Simulation summary

Within vdW-DF2, NO/H(1 ML, fcc)/Ru(0001) (molecular adsorption, coverage 0.99 nm⁻²) (remark: a bond of the surface opens) is found to have a shortest bond from adsorbate N to surface Ru of 2.10 Å.
the reaction CpH* → (Cp)* + H* on Ir(211) was studied in harmonic transition-state theory on RPBE//rev-vdW-DF2, where its log10 of the forward rate constant in s⁻¹ (200 °C) equals 4.5, its log10 of the forward rate constant in s⁻¹ (300 °C) equals 5.9, its log10 of the forward rate constant in s⁻¹ (400 °C) equals 7.0, its log10 of the backward rate constant in s⁻¹ (300 °C, per site at unit coverages) equals 3.8 and its log10 of the reaction probability per collision from the gas (300 °C) equals 0.0.
Within DFT (r2SCAN), an O atom (bonded to 2 In and 2 Zn; 3.16 Å from the defect) at an O vacancy holding one H (charge +1; as H on metal; the missing O was bonded to 1 In, 1 Ga and 1 Zn; nearest metals Ga at 2.0 Å, In at 2.1 Å, Zn at 2.7 Å, In at 3.1 Å and Ga at 3.4 Å) in amorphous InGaZnO4 (cooled at 270 K/ps) (remark: such values missed their lab check; a learned potential made the glass; the sign means little, as η is near 1) is found to have a quadrupole coupling C_Q of ¹⁷O of 2.18 MHz and a field-gradient asymmetry η of 0.94.
The etch step *TiF2 + HF(g) → *TiF2-F + H (on 1 O) (HF splitting its H-F bond) on (110)-oriented rutile TiO2 whose fluorinated surface holds 5.2 terminal and 5.2 bridging F ligands per square nanometre (site with one Ti initially coordinated to four O (1.86, 1.90, 1.90, 2.02 Å) and two F (1.97, 1.97 Å), 1.15 nm² surface cell) was studied in RPBE//r²SCAN+rVV10 (remark: not checked against measurements; sensitive to the slab's thickness; the surface is metastable, as it has a lower form), where its adsorption energy before reaction (negative if bound) equals 0.05 eV and its reaction energy (from the separated reactants to the product) equals 1.07 eV.
Within RPBE//rev-vdW-DF2, the reaction MoH* → Mo* + H* on Mo/N-terminated β-Mo2N(001) is found to have an activation barrier from the adsorbed reactant of 0.41 eV.
A Ga atom (neighbours O at 1.81, 1.81, 1.86 and 1.88 Å; nearest metal Zn at 3.15 Å; 4.67 Å from the defect) at an O vacancy (charge +1; the missing O was bonded to 2 Ga and 1 Zn; nearest metals Ga at 1.8 Å, Ga at 1.8 Å, Zn at 2.7 Å, Ga at 3.5 Å and Zn at 3.5 Å) in In-Ga-Zn oxide (amorphous, 2:3:1 metal atomic ratio) was studied in DFT (r2SCAN) (remark: not checked against measurements; a learned potential made the glass; this method's Ga and In couplings were 30 to 70% too small in two measured radicals; the isotropic part lacks core polarization; this form is never the stable one in HSE06), where its isotropic ⁶⁹Ga hyperfine coupling equals 31.8 MHz, its principal ⁶⁹Ga hyperfine value (smallest in size) equals 29.1 MHz, its principal ⁶⁹Ga hyperfine value (middle in size) equals 29.7 MHz and its principal ⁶⁹Ga hyperfine value (largest in size) equals 36.5 MHz.
Within ωB97M-V//ωB97X-D3(BJ), gaseous RuH2Cl2 (name: dichlorodihydridoruthenium) (remark: not checked against measurements) is found to have a vertical ionization energy of 10.17 eV, an adiabatic ionization energy (the cation is rearranged) of 9.00 eV, a vertical electron affinity of 2.52 eV, an adiabatic electron affinity of 2.82 eV and an anion vertical detachment energy of 3.05 eV.
RuB2-type OsB2 (r2SCAN cell and atomic positions, with b > c > a) was studied in hybrid DFT (HSE06), where its ballistic conductance per area (across the (111) plane) equals 0.402 ×10¹⁵ S/m².
Within DFT (r2SCAN), an O atom (bonded to 2 In and 2 Zn; 2.93 Å from the defect) at an O vacancy (charge 0; the missing O was bonded to 1 In, 1 Ga and 2 Zn; nearest metals Ga at 1.7 Å, In at 1.9 Å, Zn at 2.0 Å, Zn at 2.6 Å and Ga at 2.8 Å) in In-Ga-Zn oxide (amorphous, 2:1:3 metal atomic ratio) (remark: such values missed their lab check; a learned potential made the glass; it may ionize in a larger cell; the sign means little, as η is near 1) is found to have a quadrupole coupling C_Q of ¹⁷O of -3.17 MHz and a field-gradient asymmetry η of 0.90.
2% biaxially tensile-strained free-standing ML 2H-WSe2 containing one Se_W defect was studied in dielectric-dependent range-separated hybrid r²SCAN, where its most stable charge with Fermi level in mid gap equals 0.00 e, its highest stable charge equals 1 e and its lowest stable charge equals -1 e.
1H-CaAlSi [P-6m2] was studied in RPBE + Boltzmann transport with electron-phonon scattering (remark: the same calculation in r2SCAN missed its lab check; the phonons aren't converged), where its phonon-limited resistivity at 295 K (along a) equals 49.6 μΩ cm, its phonon-limited resistivity at 295 K (along c) equals 165 μΩ cm, its phonon-limited resistivity at 295 K (from the conductivity's mean over directions) equals 64.7 μΩ cm and its electron mean free path at 295 K, as ρλ over the phonon-limited resistivity equals 2.71 nm.
gaseous MoHF (name: fluorohydridomolybdenum) was studied in ωB97M-V//ωB97X-D3(BJ), where its Mo 4d share of the orbital emptied by vertical ionization equals 50 %, its Mo 5s share of the orbital emptied by vertical ionization equals 38 %, its F 2p share of the orbital emptied by vertical ionization equals 5 %, its share of the orbital emptied by vertical ionization that lies outside the free atoms' occupied shells equals 5 % and its root-mean-square radius of the orbital emptied by vertical ionization equals 1.5 Å.
Within DFT-LDA, Zn and Hf co-doped wurtzite AlN (12.5% and 12.5% of cation sites, respectively) (stress-free, Al36Zn6Hf6N48 SQS supercell, one configuration) (remark: the same calculation in r2SCAN+rVV10 missed its lab check) is found to have an electromechanical coupling kt² of 15.8 %.
Within RPBE//rev-vdW-DF2, CH3N(CH3)CH2CN(CH3)CH3 on Co(0001) (remark: the same calculation in rev-vdW-DF2 missed its lab check) is found to have a formation energy (against CH4(g), NH3(g) and H2(g)) of 8.44 eV.
an adlayer of atomic N on N-terminated ε-TaN(10-11) (surface cell area 1.12 nm²) was studied in rev-vdW-DF2 (remark: not checked against measurements; lies above a mixture of thinner and denser layers in rev-vdW-DF2), where its mean formation energy per adsorbate (5.4 per nm², against N2(g)) equals -0.78 eV.
a freestanding HfO2 membrane with (111) faces and 5 cation layers, derived from the polar oIII polymorph (Pca2_1) (polar axis along c, under -3% biaxial strain, 1 OH⁻ adsorbed on the positive surface and 1 H⁺ on the negative surface per 42 Å² cell) was studied in r²SCAN+rVV10 (remark: not checked against measurements), where its mean cation Bader charge in cation layer 1 (counted from the polarization's positive face) equals 2.63 e, its mean cation Bader charge in cation layer 2 (counted from the polarization's positive face) equals 2.65 e, its mean cation Bader charge in cation layer 3 (counted from the polarization's positive face) equals 2.65 e, its mean cation Bader charge in cation layer 4 (counted from the polarization's positive face) equals 2.65 e and its mean cation Bader charge in cation layer 5 (counted from the polarization's positive face) equals 2.63 e.